DFT results

Task: estimate the DFT-r2SCAN result for the neutral Ni vacancy in Al1 B14 Ni20 [Fm3̄m, no. 225] (site 48h at 0 0.17 0.17, Ni-rich).
Answer: unrelaxed defect formation energy 1.54 eV and ΔM_net 0.0 μ_B

Q: What does DFT-HSE06 give for F replacing O next to Al replacing Ti in rutile TiO₂ [P4₂/mnm, no. 136] (remark: sensitive to the host's soft mode)?
A: The (+/0) defect level above the top of the valence band is 0.30 eV, the (+/0) defect level below the bottom of the conduction band is 3.08 eV, the (0/-) defect level above the top of the valence band is 3.15 eV and the (0/-) defect level below the bottom of the conduction band is 0.24 eV.

Q: What does DFT-r2SCAN give for the (001) surface of Y2Ti2Ge2N [I4/mmm] (ending in Y over Ge)?
A: The on-site magnetic moment μ of the outermost Ti atoms is 0.21 μ_B.

Q: What does r²SCAN with HSE06 band edges give for Se replacing O in monoclinic HfO₂ (site 4e at 0.43 0.17 0.66) (remark: further charges may be stable)?
A: The zero-phonon line for electron capture in charge state +2 is 3.31 eV, the lattice relaxation energy for electron capture by the +2 charge state is 2.24 eV, the peak emission energy Eem for electron capture at charge +2 (if radiative) is 1.06 eV and the emission bandwidth at 300 K for electron capture by a center of charge +2 is 0.90 eV.

Task: estimate the DFT-r2SCAN result for elpasolite Cs₂NaBiF₆(100) [Fm3̄m, no. 225] (top layer Cs₂F₂, then NaBiF₄, from the bulk band edges).
Answer: EA -0.06 eV

Task: estimate the r²SCAN with HSE06 band edges result for C replacing O in La6 Mo1 O12 [R3̄, no. 148] (site 18f at 0.04 0.18 0.89).
Answer: emission bandwidth at 300 K for electron capture by a center of charge +3 0.75 eV

Task: estimate the DFT-HSE06 result for a randomly mixed alloy of GaTe₁₋ₓSeₓ (x = 0.886) [P6₃/mmc, no. 194].
Answer: calculated band-gap energy 1.81 eV

Task: estimate the DFT-r2SCAN result for K2 Na1 O3 Tl1(100) [P2₁/c, no. 14] (top layer K, then Na, from the bulk band edges).
Answer: EA 1.70 eV

Task: estimate the DFT-r2SCAN result for the (01-1) surface of CuCr2O6 [P-1] (ending in O over Cr).
Answer: workfunction 6.49 eV

Task: estimate the r²SCAN+rVV10 with HSE06 band edges result for K on Ba's site in Ba3P2Se8 [P21/c] (site 4e at 0.42 0.52 0.33) (remark: further charges may be stable).
Answer: no. of unpaired e⁻ (charge 0) 1 and no. of unpaired e⁻ (charge -1) 0.00

Task: estimate the r²SCAN+rVV10 with HSE06 band edges result for Cl replacing S in Mg1 P1 S2 Se1 [C2/m, no. 12].
Answer: (+/0) defect level above the top of the valence band 1.45 eV, (+/0) defect level below the bottom of the conduction band 2.00 eV, (0/-) defect level above the top of the valence band 1.81 eV and (0/-) defect level below the bottom of the conduction band 1.64 eV

Q: What does DFT-r2SCAN give for Ta replacing Hf in ordered Hf₀.₅Zr₀.₅O₂ [Pc, no. 7] (an ordered alloy)?
A: The (+/0) defect level above the top of the valence band is 3.94 eV and the (0/-) defect level above the top of the valence band is 4.22 eV.

Q: What does DD-RSH-CAM give for N on the Ga site in ordered Ga₀.₂₅Al₀.₇₅N [Cm, no. 8]?
A: The (2+/+) defect level above the top of the valence band is 1.62 eV, the (2+/+) defect level below the bottom of the conduction band is 4.03 eV, the (+/0) defect level above the top of the valence band is 2.75 eV, the (+/0) defect level below the bottom of the conduction band is 2.90 eV, the (0/-) defect level above the top of the valence band is 3.03 eV and the (0/-) defect level below the bottom of the conduction band is 2.62 eV.

Task: estimate the r²SCAN with HSE06 band edges result for an O interstitial in Nb1 O4 Sc1 [Pnc2, no. 30].
Answer: no. of unpaired e⁻ (charge +3) 1, no. of unpaired e⁻ (charge +2) 0.00, no. of unpaired e⁻ (charge 0) 0.00 and no. of unpaired e⁻ (charge -2) 0.00

Q: What does r²SCAN+rVV10 give for the (11-1) surface of AgInSeS [Cc] (ending in Se over In, from the bulk band edges)?
A: The EA is 5.10 eV.

Q: What does DFT-r2SCAN give for the (10-12) surface of LaAuGe [P63mc] (ending in Au over Ge and 2 La and, on the other side, ending in Ge over Au and 2 La)?
A: The surface energy averaged over both terminations is 0.99 J m-2 and the mean tensile surface stress averaged over in-plane directions is 0.7 N/m.

Q: What does r²SCAN with HSE06 band edges give for Sr on the In site in double perovskite Sr₂InTaO₆ (remark: further charges may be stable)?
A: The no. of unpaired e⁻ (charge +1) is 0.00, the no. of unpaired e⁻ (charge 0) is 1 and the no. of unpaired e⁻ (charge -1) is 0.00.

Task: estimate the DFT-r2SCAN result for Sm2Ru2O7 [Fd-3m] (remark: 4f levels left out).
Answer: ΔE_hull 0.0 meV atom⁻¹, theoretical density 7.50 g/cm³ and net magnetisation without the 4f contribution 0.00 μB per formula unit

Q: What does r²SCAN+rVV10 with HSE06 band edges give for N replacing Te in ordered Mg₀.₅Zn₀.₅Te [P4̄m2, no. 115] (in the growth that favours it most) (remark: further charges may be stable)?
A: The defect formation energy at mid-gap is 1.57 eV.

Task: estimate the r²SCAN with HSE06 band edges result for Al on Ti's site in Li2Ti6O13 [C2/m] (site 4i at 0.23 0 0.77) (remark: further charges may be stable).
Answer: zero-phonon line for electron capture in charge state 0 3.44 eV, lattice relaxation energy for electron capture by the 0 charge state 1.44 eV, mean energy of the phonons coupled to electron capture by a center of charge 0 60 meV, Huang–Rhys factor (lower bound) for electron capture in the 0 charge state 23.9, classical barrier for nonradiative electron capture in the 0 charge state 0.69 eV and peak emission energy Eem for electron capture at charge 0 (if radiative) 2.00 eV

Q: What does DFT-r2SCAN give for a random alloy of Nb5Ge0.75Ga2.25 [I4/mcm]?
A: The average niobium–germanium nearest-neighbour (NN) separation is 2.78 Å, the average niobium–gallium nearest-neighbour (NN) separation is 2.79 Å, the average germanium–gallium nearest-neighbour (NN) separation is 2.56 Å and the average first-neighbour Ga–Ga interatomic distance is 2.52 Å.

Task: estimate the r²SCAN with HSE06 band edges result for Mg replacing Cu in Al1 B1 Cu2 Se4 [I4̄, no. 82] (site 2c at 0 0.5 0.25, in the growth that favours it most).
Answer: defect formation energy at mid-gap 1.54 eV

Q: What does DFT-r2SCAN give for Cu2 Sc1(101) [I4/mmm, no. 139] (top layer a half layer of Cu, then Sc and, on the other side, top layer a half layer of Cu, then Cu)?
A: The surface energy averaged over both terminations is 1.90 J m-2 and the mean tensile surface stress averaged over in-plane directions is 0.9 N/m.

Q: What does DFT-HSE06 give for an interstitial H atom in As2 Be1 [C2/c, no. 15] (remark: further charges may be stable)?
A: The (+/-) defect level above the top of the valence band is 0.74 eV and the (+/-) defect level below the bottom of the conduction band is 0.27 eV.